Computed values

When Np3(SH)S5 (space group Cmc21) is calculated with HSE, the calculated least direct gap is 0.29 eV.

When LiIn2NpCl6 (space group C2/m) is calculated with r²SCAN+rVV10, the calculated least direct gap is 1.75 eV and the calculated band gap with spin-orbit coupling is 1.36 eV.

We ran HSE on VCs2Cl4 (space group I4/mmm, no. 139) and found that its calculated least direct gap is 4.07 eV.

We ran HSE on HgNaCsS2 (space group Cmme, no. 67) and found that its calculated least direct gap is 3.60 eV, its calculated band gap with spin-orbit coupling is 3.48 eV and its calculated least direct gap with spin-orbit coupling is 3.60 eV.

When Ca4N2ClF (space group R-3m, no. 166) is calculated with HSE, the calculated least direct gap is 3.32 eV and the calculated band gap with spin-orbit coupling is 3.32 eV.

We ran HSE on PuY2Li3Se6 (space group C2/m, no. 12) and found that its calculated least direct gap is 2.43 eV.

When Ba3AsOCl (space group P21/m, no. 11) is calculated with HSE, the calculated least direct gap is 2.13 eV and the calculated band gap with spin-orbit coupling is 2.13 eV.

We ran HSE on Pb4BiO8P (space group P-1, no. 2) and found that its calculated least direct gap is 3.51 eV, its calculated band gap with spin-orbit coupling is 3.35 eV and its calculated least direct gap with spin-orbit coupling is 3.38 eV.

When NOClF4 (space group I4cm, no. 108) is calculated with HSE, the calculated least direct gap is 3.94 eV and the calculated band gap with spin-orbit coupling is 3.94 eV.

When In2TlKI4 (space group P2/m, no. 10) is calculated with HSE, the calculated least direct gap is 2.25 eV, the calculated band gap with spin-orbit coupling is 1.99 eV and the calculated least direct gap with spin-orbit coupling is 1.99 eV.

When WKRb2Cl8 (space group P-1, no. 2) is calculated with HSE, the calculated least direct gap is 1.40 eV.

When InZnNaCl6 (space group P-31c, no. 163) is calculated with HSE, the calculated least direct gap is 5.15 eV and the calculated band gap with spin-orbit coupling is 5.10 eV.

We ran HSE on Al3BC (space group P63/mmc, no. 194) and found that its calculated least direct gap is 2.35 eV and its calculated band gap with spin-orbit coupling is 0.99 eV.

We ran HSE on OsEu2CaO6 (space group P21/c, no. 14) and found that its calculated least direct gap is 0.16 eV.

When SnLi2Br4 (space group C2/m, no. 12) is calculated with r²SCAN+rVV10, the calculated least direct gap is 2.69 eV and the calculated band gap with spin-orbit coupling is 2.52 eV.

We ran HSE on NaBeInCl4 (space group P21/m) and found that its calculated least direct gap is 4.86 eV and its calculated band gap with spin-orbit coupling is 4.47 eV.